Formula & System & Theory & Remark & Breaking Rh-Cl bond distance at the TS [Å] & ν‡ (magnitude of the imaginary frequency, fixed slab) [cm-1] & Total net Bader charge of the adsorbed species in the TS geometry [e] & ΔZPE‡ (forward) [eV] \\
\hline
RhCl(PF₃)₂* → Rh(PF₃)₂* + Cl* on Rh(111) precovered with 11.4 Al/nm² & simulation cell of 1.57 nm² in the surface plane & rev-vdW-DF2 & the surface itself rearranges; counts from the reactant's rearranged layer; the top may be too high, as its layer is in a higher form than the reactant's; the search may have missed a lower arrangement of the layer & 3.10 & 56 & -2.29 & -0.01 \\